crystal  symmetry  system  theory  result
beta-gallium oxide  -  +1.5% isotropic strain within the (010) plane  vdW-DF-cx  E_strained − E_unstrained 4.880 meV/atom; mean in-plane stress (negative in compression) 4.726 GPa
LaYCu2  P4/mmm  -  optPBE-vdW  enthalpy of formation -0.24 eV per atom